DyFe3B2 (P6/mmm)
functional: HSE06
density of states within about 0.2 eV of the Fermi level: 0.268 states/eV per atom
spin polarisation near the Fermi level: 24.33 %
largest spin moment on one atom: 4.801 μB

Rb2Sn2AsBi (P3m1, No. 156), on the lattice of Rb2Sn2SbBi
functional: PBEsol
elastic constant C44: 10.80 GPa
Poisson's ratio (Hill average): 0.232
longitudinal speed of sound in a polycrystal: 2.520 km/s
transverse speed of sound in a polycrystal: 1.489 km/s
elastic Debye temperature: 144.9 K

Na2H11PO8 (Pmn21, No. 31), +3% uniaxial strain along [100], other dimensions held
functional: CAM-B3LYP
calculated band gap: 10.2 eV

GaNiAu4 (Cmmm, No. 65)
functional: HSE12
volume: 16 Å³/atom

γ-Sn2Bi2O7, +1% biaxial strain in the (110) plane
functional: DD-r²SCANH
calculated band gap: 4.2 eV
experimental value: unstrained Sn2Bi2O7 (phase not stated): optical gap 2.79 eV (powder, direct-transition Tauc plot, UV-vis diffuse reflectance)

SbNO2Cl6 (Cmmm, No. 65)
functional: rev-vdW-DF2
volume: 24 Å³/atom

Al12Mn (Im-3, No. 204), -1.5% biaxial strain in the (001) plane
functional: HSE06
calculated band gap: 0.0 eV

PtNiTe10 (C2/m, No. 12), +2% biaxial strain in the (001) plane
functional: PBEsol
density of states within about 0.4 eV of the Fermi level: 0.457 states/eV per atom
energy relative to the unstrained cell: 5.600 meV/atom
mean in-plane stress, positive in tension: 1.552 GPa